Computed values

transition state of the gas-phase protolysis Rh(MeCp)(chd) + CH3OH → Rh(CH3O)(chd) + MeCpH, singlet path; MeCpH: 1-methylcyclopentadiene, chd: 1,3-cyclohexadiene; ωB97X-D3(BJ); imaginary frequency magnitude: 1185 cm^-1; Hirshfeld group charge Q of the atoms originating from the first reactant: 0.10 e
transition state of the gas-phase abstraction ScCp2Cl + H → ScCp2 + HCl, on the S = 1/2 spin surface; ωB97X-D3(BJ); imaginary frequency magnitude: 234 cm^-1; Hirshfeld group charge Q of the atoms originating from the first reactant: -0.15 e; total spin population on the atoms of the first reactant: 0.99
SnCl4 + H2O2 → Sn(OOH)Cl3 + HCl protolysis transition state in the gas phase, on the singlet potential energy surface; ωB97X-D3(BJ); imaginary frequency magnitude: 553 cm^-1; Hirshfeld group charge Q of the atoms originating from the first reactant: -0.03 e
gas-phase HfCl4 + GeH3 → HfCl3 + GeH3Cl abstraction transition state, on the S = 1/2 spin surface; ωB97X-D3(BJ); imaginary frequency magnitude: 38 cm^-1; Hirshfeld group charge Q of the atoms originating from the first reactant: -0.28 e; total spin population on the atoms of the first reactant: 0.95